Computed values

PET-MAD-S 1.6 (machine-learned potential) predicts that orthorhombic ordered In0.8Ga0.2As0.2Sb0.8 (space group Imm2) has a softest optical mode frequency at q = 0 (negative if unstable) of 37.93 cm-1.

PBEsol predicts that tetragonal Au4Cu4In (space group I4/m) has a softest optical mode frequency at q = 0 (negative if unstable) of 46.76 cm-1.

SevenNet-l3i5 (machine-learned potential) predicts that monoclinic manganese gallium oxide (space group C2/m) (remark: not the ground state) has a softest optical mode frequency at q = 0 (negative if unstable) of 65.51 cm-1.

PBEsol predicts that trigonal ordered Ba0.5Ca0.5ZnGe (space group P-3m1) has a softest optical mode frequency at q = 0 (negative if unstable) of 59.27 cm-1.

PET-OMat-S (machine-learned potential) gives rhombohedral TiIr2RhAl4 (space group R-3m) (remark: not the ground state) a softest optical mode frequency at q = 0 (negative if unstable) of 82.31 cm-1.

SevenNet-l3i5 (machine-learned potential) predicts that tetragonal BaCoAuP (space group P4/nmm) has a softest optical mode frequency at q = 0 (negative if unstable) of 30.94 cm-1.

MACE-MPA-0 (machine-learned potential) predicts that tetragonal AuCu2SiS4 (space group I-42m) has a softest optical mode frequency at q = 0 (negative if unstable) of 38.79 cm-1.

PET-MAD-S 1.6 (machine-learned potential) gives cubic Fr2NbBr6 (space group Fm-3m) a softest optical mode frequency at q = 0 (negative if unstable) of -75.74 cm-1.

PBEsol gives tetragonal Ga2Sn2Bi (space group I4/mmm) a softest optical mode frequency at q = 0 (negative if unstable) of 52.72 cm-1.

PET-MAD-S 1.6 (machine-learned potential) gives Mg3Hf3Zr (space group P63/m) a softest optical mode frequency at q = 0 (negative if unstable) of 65.07 cm-1.

SevenNet-0 (machine-learned potential) predicts that tetragonal MoRh4Pt4 (space group I4/mmm) has a softest optical mode frequency at q = 0 (negative if unstable) of 40.63 cm-1.

PET-OMAD-S (machine-learned potential) gives monoclinic NbMo5 (space group C2/m) a softest optical mode frequency at q = 0 (negative if unstable) of 165.0 cm-1.

rVV10 gives monoclinic HfTa2Te6 (space group C2/m) a softest optical mode frequency at q = 0 (negative if unstable) of 25.64 cm-1.

SevenNet-l3i5 (machine-learned potential) predicts that monoclinic LaAuO3 (space group P21/m) has a softest optical mode frequency at q = 0 (negative if unstable) of 88.27 cm-1.

SG4 gives NbRuNiAl (space group F-43m) a softest optical mode frequency at q = 0 (negative if unstable) of 142.9 cm-1.

PET-OMAD-S (machine-learned potential) gives orthorhombic YSc2N3 (space group Pmmn) a softest optical mode frequency at q = 0 (negative if unstable) of 127.8 cm-1.

PBEsol predicts that monoclinic CaHOAt (space group C2/m) has a softest optical mode frequency at q = 0 (negative if unstable) of 34.92 cm-1, an orientationally averaged electronic relative permittivity εr,∞ of 4.215 and a directionally averaged long-wavelength refractive index of 2.053.

vdW-DF3-opt2 predicts that tetragonal ScVFe2 (space group P4/mmm) has a softest optical mode frequency at q = 0 (negative if unstable) of 127.0 cm-1.

PBEsol gives monoclinic Pb4SnS2Se3 (space group Cm) (remark: doubtful: it relaxed to a cell whose proportions differ from the given one's by over 8%) a softest optical mode frequency at q = 0 (negative if unstable) of 32.09 cm-1.

MACE-MPA-0 (machine-learned potential) predicts that BaPdGeSi2 (space group I4mm) has a softest optical mode frequency at q = 0 (negative if unstable) of 95.77 cm-1.

MACE-MPA-0 (machine-learned potential) predicts that Ag2CuSbSe4 (space group I-42m) has a softest optical mode frequency at q = 0 (negative if unstable) of 43.22 cm-1.

PBEsol gives rhombohedral Ta2NbP3 (space group R32) a softest optical mode frequency at q = 0 (negative if unstable) of 147.2 cm-1.

PET-OMat-S (machine-learned potential) predicts that tetragonal Sr2Pd4P3 (space group I-4m2) has a softest optical mode frequency at q = 0 (negative if unstable) of 68.48 cm-1.

MACE-MPA-0 (machine-learned potential) predicts that monoclinic Cu2HfS2Se (space group C2/m) has a softest optical mode frequency at q = 0 (negative if unstable) of 46.52 cm-1.

PBEsol gives monoclinic Sc6GeSe2S3 (space group C2/m) a softest optical mode frequency at q = 0 (negative if unstable) of 112.9 cm-1.

PET-OMat-S (machine-learned potential) gives InAl2P2As (space group P63mc) a softest optical mode frequency at q = 0 (negative if unstable) of 33.28 cm-1.

SevenNet-l3i5+D3(BJ) (machine-learned potential) gives monoclinic ordered Mg0.5Zn0.5Sn2O3 (space group Cm) a softest optical mode frequency at q = 0 (negative if unstable) of 51.29 cm-1.

PET-OMat-S (machine-learned potential) predicts that monoclinic WTaAs3 (space group C2/m) has a softest optical mode frequency at q = 0 (negative if unstable) of 83.28 cm-1.

PET-OMat-S (machine-learned potential) predicts that orthorhombic LaRhSi2 (space group Cmcm) has a softest optical mode frequency at q = 0 (negative if unstable) of 54.05 cm-1.

PBEsol predicts that tetragonal Ag3Cu7 (space group P4mm) has a softest optical mode frequency at q = 0 (negative if unstable) of 51.38 cm-1.

PET-MAD-S 1.6 (machine-learned potential) predicts that orthorhombic ZrTaN3 (space group Pnma) has a softest optical mode frequency at q = 0 (negative if unstable) of 73.41 cm-1.

SevenNet-l3i5 (machine-learned potential) predicts that tetragonal RuNbO4 (space group I41md) has a softest optical mode frequency at q = 0 (negative if unstable) of 119.1 cm-1.